{"formula": "SeSr2Te", "sg": "R-3m, #166", "xc": "r2SCAN", "formation energy [eV atom⁻¹]": -2.19}
{"formula": "LiAlC (lithium aluminum carbide)", "sg": "Pnma, #62", "xc": "r2SCAN", "formation energy [eV atom⁻¹]": -0.23}
{"formula": "AsCaGe", "sg": "P4/nmm, #129", "xc": "r2SCAN+rVV10", "formation energy [eV atom⁻¹]": -0.76}
{"formula": "perovskite SrHfS3", "sg": "Pnma", "xc": "r2SCAN+rVV10", "formation energy [eV atom⁻¹]": -2.11}
{"formula": "K2Nb3O6 (potassium niobium oxide)", "sg": "P63/mcm, #193", "xc": "r2SCAN", "formation energy [eV atom⁻¹]": -2.53}
{"formula": "CdS3Sc2Se", "sg": "R-3m, #166", "xc": "r2SCAN+rVV10", "formation energy [eV atom⁻¹]": -1.77}
{"formula": "PdAsP", "sg": "P213", "xc": "r2SCAN", "formation energy [eV atom⁻¹]": -0.37}
{"formula": "Ti3Pt2N2 (titanium platinum nitride)", "sg": "R-3m, #166", "xc": "r2SCAN", "formation energy [eV atom⁻¹]": -1.41}
{"formula": "LiLuTe2 (lithium lutetium telluride)", "sg": "P-3m1, #164", "xc": "r2SCAN", "formation energy [eV atom⁻¹]": -1.46}
{"formula": "RbTlCuNbOTe3", "sg": "P21/c", "xc": "r2SCAN", "formation energy [eV atom⁻¹]": -0.96}
{"formula": "HPb7Te7", "sg": "P1, #1", "xc": "r2SCAN+rVV10", "formation energy [eV atom⁻¹]": -0.35}
{"formula": "Sr4HfTi3O12 (strontium hafnium titanium oxide)", "sg": "P4/mnc, #128", "xc": "HSE06", "formation energy [eV atom⁻¹]": -3.30}
{"formula": "CuHg3 intermetallic", "sg": "P63/mcm, #193", "xc": "r2SCAN+D3", "formation energy [eV atom⁻¹]": 0.11}
{"formula": "NbPtAl", "sg": "P63/mmc", "xc": "r2SCAN", "formation energy [eV atom⁻¹]": -0.76}
{"formula": "LaY3Hf3N8 (lanthanum yttrium hafnium nitride)", "sg": "Cmc21, #36", "xc": "r2SCAN", "formation energy [eV atom⁻¹]": -1.90}
{"formula": "Cs3TlNi2Te4 (cesium thallium nickel telluride)", "sg": "Cmcm, #63", "xc": "r2SCAN", "formation energy [eV atom⁻¹]": -0.69}
{"formula": "B12C2Zn", "sg": "Imma, #74", "xc": "r2SCAN", "formation energy [eV atom⁻¹]": -0.03}
{"formula": "BaSrAs2 (barium strontium arsenide)", "sg": "P-62m, #189", "xc": "r2SCAN", "formation energy [eV atom⁻¹]": -1.30}
{"formula": "manganese diphosphide", "sg": "Pnnm, #58", "xc": "r2SCAN", "formation energy [eV atom⁻¹]": -0.40}
{"formula": "Ag8Ga7MnO8S8", "sg": "P1, #1", "xc": "r2SCAN", "formation energy [eV atom⁻¹]": -1.00}
{"formula": "Mg3Cu3Be", "sg": "P3m1", "xc": "PBEsol", "formation energy [eV atom⁻¹]": -0.08}
{"formula": "Ni2GaGe3", "sg": "P-4m2", "xc": "r2SCAN", "formation energy [eV atom⁻¹]": -0.20}
{"formula": "CaO8P2Zr", "sg": "Pnma, #62", "xc": "r2SCAN", "formation energy [eV atom⁻¹]": -3.07}
{"formula": "Gd7Cu16TaO32 (gadolinium copper tantalum oxide)", "sg": "P2, #3", "xc": "r2SCAN+U", "formation energy [eV atom⁻¹]": -1.89}
{"formula": "Ca2LaCu4", "sg": "R-3m", "xc": "r2SCAN+rVV10", "formation energy [eV atom⁻¹]": -0.10}
{"formula": "AsLi18N17Zr9", "sg": "P3m1, #156", "xc": "r2SCAN", "formation energy [eV atom⁻¹]": -1.24}
{"formula": "cerium disilicide", "sg": "I41/amd, #141", "case": "NSP calculation", "xc": "r2SCAN", "formation energy [eV atom⁻¹]": -0.66, "observed": "CeSi2 (I41/amd): formation enthalpy -50 kcal/mol, or -0.723 eV/atom (298 K)"}
{"formula": "Ni3GaSb (nickel gallium antimonide)", "sg": "P-6m2, #187", "xc": "r2SCAN", "formation energy [eV atom⁻¹]": -0.31}
{"formula": "Cd10Mg4SiTe16", "sg": "I-42m, #121", "xc": "r2SCAN+rVV10", "formation energy [eV atom⁻¹]": -0.56}
{"formula": "Li2S4SiZn", "sg": "Pmn21, #31", "xc": "r2SCAN+rVV10", "formation energy [eV atom⁻¹]": -1.16}
{"formula": "KBiTe2 (potassium bismuth telluride)", "sg": "Fd-3m, #227", "xc": "r2SCAN+rVV10", "formation energy [eV atom⁻¹]": -0.71}
{"formula": "K3BiSe4 (potassium bismuth selenide)", "sg": "Pnma, #62", "xc": "r2SCAN", "formation energy [eV atom⁻¹]": -0.92}